Simulation summary

## CH<sub>2</sub>N(a) → HCN(a) + H(a) step on the C49-TiSi<sub>2</sub>(021) slab terminated by Si (bulk cell with a < c < b)
optB88-vdW//rev-vdW-DF2 results
remark: the same calculation in rev-vdW-DF2 missed its lab check
E<sub>TS</sub> − E<sub>IS</sub>, with the adsorbed reactant as initial state: 0.86 eV

## surface reaction RhCl(CO)(ads) → RhCl(ads) + CO(ads) on Rh(111) at an initial CO coverage of 6.0 nm⁻², surface cell area 1.01 nm²
r2SCAN+rVV10//rev-vdW-DF2 results
remark: the same calculation in rev-vdW-DF2 missed its lab check on clean surfaces' barriers; only an estimate, as no saddle converged; the slab's lower magnetic state isn't used
E<sub>TS</sub> − E<sub>IS</sub>, with the adsorbed reactant as initial state: 0.81 eV
difference in gas-referenced transition-state energy between the covered and clean surfaces (covered − clean): 0.61 eV

## dissociation of adsorbed SiSiSi into adsorbed Si<sub>2</sub> and Si on Mo(321)
r2SCAN+rVV10//rev-vdW-DF2 results
remark: the same calculation in rev-vdW-DF2 missed its lab check; an adsorbate's atoms are at most weakly bonded to each other
E<sub>TS</sub> − E<sub>IS</sub>, with the adsorbed reactant as initial state: 0.47 eV

## splitting of surface-bound HF into adsorbed fluorine and hydrogen atoms on Si-terminated TaSi<sub>2</sub>(10-12)
optB88-vdW//rev-vdW-DF2 results
remark: the same calculation in rev-vdW-DF2 missed its lab check
E<sub>TS</sub> − E<sub>IS</sub>, with the adsorbed reactant as initial state: 0.16 eV
transition-state energy referenced to the vapor-phase reactant: -0.08 eV

## the reaction CH3CH2CH2CH* → CH3CH2CH2C* + H* on Al/Ni-terminated NiAl(110)
RPBE//rev-vdW-DF2 results
E<sub>TS</sub> − E<sub>IS</sub>, with the adsorbed reactant as initial state: 0.31 eV

## H<sub>2</sub>* dissociation to 2 H* on CO/Ir(111) at a coverage of 5.8 CO/nm², surface cell area 1.03 nm²
RPBE//rev-vdW-DF2 results
remark: the saddle is mainly another motion than the bond's breaking
E<sub>TS</sub> − E<sub>IS</sub>, with the adsorbed reactant as initial state: 0.26 eV
E<sub>a</sub>,rev (from separately adsorbed products): 0.80 eV
transition-state energy referenced to the vapor-phase reactant: 0.31 eV

## dissociation of adsorbed CH<sub>3</sub>C(O)CHCHCHCH into adsorbed CH<sub>3</sub>C(O)CHCHCHC and H on Ru(0001)
RPBE//rev-vdW-DF2 results
E<sub>TS</sub> − E<sub>IS</sub>, with the adsorbed reactant as initial state: 0.32 eV

## CHCCHCC* → CCCHCC* + H* on the Sc/Si-terminated ScSi(010) surface (lattice constants c < a < b)
r2SCAN+rVV10//rev-vdW-DF2 results
remark: the same calculation in rev-vdW-DF2 missed its lab check
E<sub>TS</sub> − E<sub>IS</sub>, with the adsorbed reactant as initial state: 0.99 eV

## decomposition of adsorbed SiCl<sub>2</sub>F to adsorbed SiClF and adsorbed Cl on the silicon-terminated (10-11) face of hexagonal MoSi<sub>2</sub>
optB88-vdW//rev-vdW-DF2 results
remark: the same calculation in rev-vdW-DF2 missed its lab check; the saddle has no imaginary mode on a rigid slab
E<sub>TS</sub> − E<sub>IS</sub>, with the adsorbed reactant as initial state: 0.10 eV

## CHCHCH(ads) → C<sub>2</sub>H<sub>2</sub>(ads) + CH(ads) on mixed-terminated (Ni/Si) NiSi(111)
RPBE//rev-vdW-DF2 results
remark: a much lower path may exist
E<sub>TS</sub> − E<sub>IS</sub>, with the adsorbed reactant as initial state: 1.78 eV

## dissociation of adsorbed SiCl<sub>2</sub> into adsorbed SiCl and Cl on W(110)
rev-vdW-DF2 results
remark: this method missed its lab check; further bonds break past the saddle
E<sub>TS</sub> − E<sub>IS</sub>, with the adsorbed reactant as initial state: 0.04 eV
transition-state energy referenced to the vapor-phase reactant: -3.05 eV

## reaction cod* → cyclo[CCH2CH2CHCHCH2CH2CH]* + H* on Al-terminated θ-CuAl2(001), cod: 1,5-cyclooctadiene
rev-vdW-DF2 results
remark: this method missed its lab check
E<sub>TS</sub> − E<sub>IS</sub>, with the adsorbed reactant as initial state: 1.35 eV
transition-state energy referenced to the vapor-phase reactant: 0.06 eV